Compound & System & Theory & d_avg of the bonds involved in the stretching mode [Å] & Bond-parallel Cartesian force constant k∥ between the two bonded atoms [eV/Å²] \\
\hline
α-cristobalite SiO2(101) with a single-silanol density of 4.9 nm⁻² & band of the antisymmetric Si-O stretch of O bonded to two Si (one mode per cell) at the reacting site before the step O-SiMe3* + Al2Me6 → O-Al2Me5* + SiMe4 (earlier: SiMe3(NMe2) binds at O-H and loses NMe2 as HNMe2), simulation cell of 1.6 nm² & r2SCAN+rVV10 & 1.626 & 25.6 \\